DFT results

r²SCAN+rVV10 gives MgHgCd2S4 (I-42m) a bulk modulus B of 62 GPa.
r2SCAN predicts that Ga<sub>2</sub>O<sub>6</sub>Sr<sub>3</sub> (#167) has a net magnetic moment μ of 0.00 Bohr magnetons per atom.
the study of adsorption in HSE06+D4 (starting from r²SCAN's structures) predicts that the GeNi<sub>2</sub>Zn<sub>3</sub> (100) surface (#227) has an adsorption energy E<sub>ads</sub> of COOH calculated using HSE06 with the D4 dispersion correction of -1.23 eV, a COOH adsorption energy minus HCOO adsorption energy using HSE06 with Grimme's D4 dispersion correction of 0.90 eV and an adsorption energy E<sub>ads</sub> of HCOO calculated using HSE06 with the D4 dispersion correction of -2.14 eV.
r2SCAN gives the alpha-O<sub>7</sub>V<sub>2</sub>Zn<sub>2</sub> (11-1) surface (#15) a H<sub>2</sub>O adsorption energy (ΔE<sub>ads</sub>) at a cationic metal or metalloid center of -1.03 eV, a NH<sub>3</sub> adsorption energy (ΔE<sub>ads</sub>) at a cationic metal or metalloid center of -1.45 eV and an E<sub>ads</sub>(H<sub>2</sub>O) − E<sub>ads</sub>(NH<sub>3</sub>) on a metal or metalloid ion of 0.42 eV.
r2SCAN predicts that Ag<sub>24</sub>F<sub>8</sub>S<sub>7</sub>Te (#146) has a formation energy per atom of -0.56 eV atom⁻¹.
r2SCAN predicts that As<sub>7</sub>BF<sub>48</sub>In<sub>8</sub> (#148) has a formation energy per atom of -2.21 eV atom⁻¹.
r2SCAN gives B<sub>2</sub>GeIr<sub>5</sub>Sc<sub>2</sub> (#127) an atomic volume of 13.4 Å³/atom.
r2SCAN predicts that the Cu<sub>2</sub>S<sub>2</sub>Se<sub>2</sub>SiZn (100) surface (#5) (remark: may be polar) has a specific surface energy of 1.13 J m-2.
r2SCAN predicts that chalcopyrite InLiSe<sub>2</sub> (#122) has a r2SCAN electronic dielectric constant of 5.37.
a hydrogen-like model (on r²SCAN+rVV10's band mass) gives interstitial H in AgIn3Sb2Te2 (P-4m2) (remark: a hydrogen-like estimate) a depth of the deepest CTL from the closest band edge of 0.00 eV and a defect donor level below the conduction band edge of 0.00 eV.
r2SCAN predicts that GaHf<sub>2</sub>Re (#123) has a net magnetic moment μ of 0.00 Bohr magnetons per atom.
HSE06 predicts that KAsS2 (Cc) has a computed direct band gap of 2.82 eV and a computed band gap including spin-orbit coupling of 2.76 eV.
r²SCAN+rVV10 predicts that the CdHg<sub>2</sub>SSe<sub>2</sub> (310) surface (#8) has a specific surface energy of 0.38 J m-2.
r2SCAN predicts that Ba<sub>3</sub>O<sub>6</sub>P<sub>2</sub> (#166) (no spin) has a formation energy per atom of -2.79 eV atom⁻¹.
r²SCAN+U predicts that CoO<sub>8</sub>V<sub>3</sub> (#45) has a crystallographic density D<sub>x</sub> of 3.81 g cm⁻³ and a signed distance to the hull of all other phases (positive above) of -6 meV/atom.
G0W0 with spin-orbit coupling predicts that orthorhombic Al<sub>2</sub>Mo<sub>3</sub>O<sub>12</sub> has a computed E<sub>gap</sub> of 6.59 eV.
r2SCAN gives C<sub>2</sub>CaHgO<sub>6</sub> (#148) an atomic volume of 12.3 Å³/atom.
r2SCAN gives Co<sub>12</sub>P<sub>7</sub>Ti<sub>2</sub> (#174) a net magnetic moment μ of 0.35 Bohr magnetons per atom.
HSE06, as a correction to r²SCAN+rVV10 predicts that the CdHg<sub>2</sub>S<sub>2</sub>Se (100) surface (#36) has a HSE06 ionisation potential (IP) of 5.50 eV and an E<sub>vac</sub> − E<sub>CBM</sub> (HSE06, most stable face) of 4.67 eV.
HSE06 predicts that Li2BeSiO4 (I-4) has a computed direct band gap of 8.47 eV.
HISS predicts that Cu₂InBSe₄ (I4̄) has a computed HISS band gap of 2.22 eV and a computed excess of the smallest direct bandgap over the fundamental bandgap at the HISS level of 0.00 eV.
r2SCAN predicts that DyNi₄In₆ (P6̄m2) (remark: 4f moments left out) has a net magnetic moment μ of 0.00 Bohr magnetons per atom.
r2SCAN gives a neutral O vacancy in LaNiO3 (R-3c) (O-rich) an E<sub>form</sub> of 2.38 eV.
r²SCAN+rVV10 predicts that the (0001) surface of BaHf(BO3)2 (R-3c) has a specific surface energy of 0.81 J m-2.
r2SCAN gives the AlNi<sub>2</sub>Tb (10-12) surface (#194) (no spin) a work function φ of 3.66 eV.
HSE06 gives In<sub>32</sub>NP<sub>31</sub> (#215) a computed E<sub>gap</sub> of 1.13 eV.
r2SCAN gives scheelite SrWO4 (I41/a) a r2SCAN electronic dielectric constant of 3.35.
derived from a search for surface states (r²SCAN+rVV10) gives Al<sub>3</sub>CuP<sub>2</sub>Se<sub>2</sub> (#115) a surface-to-bulk band gap ratio (semilocal DFT) of 99 %.
r2SCAN gives the (001) surface of Cu2HgGeTe3S (Cm) (remark: on the first side of (001), next to Cu and S) a r2SCAN activation energy for H<sub>2</sub> dissociation from the gas phase of 1.43 eV, a r2SCAN energy of H<sub>2</sub> fragments coadsorbed on neighboring sites of 1.31 eV and a TS energy for H<sub>2</sub> bond scission calculated with the r2SCAN meta-GGA of 1.43 eV.
r2SCAN predicts that Zr7Rh3 (P63mc) has a shear modulus of 33 GPa and a Young modulus of 89 GPa.
r²SCAN+rVV10 predicts that As<sub>3</sub>V<sub>5</sub> (#62) has a crystallographic density D<sub>x</sub> of 6.68 g cm⁻³, a signed distance to the hull of all other phases (positive above) of 47 meV/atom, an atomisation energy per atom of 4.80 eV atom⁻¹ and a N(E<sub>F</sub>) of 0.28 per eV per atom.
HSE06 predicts that Ni<sub>2</sub>O<sub>4</sub>Ti (#227) has a computed direct band gap of 4.89 eV, a crystallographic density D<sub>x</sub> of 5.27 g cm⁻³ and a signed distance to the hull of all other phases (positive above) of -6 meV/atom.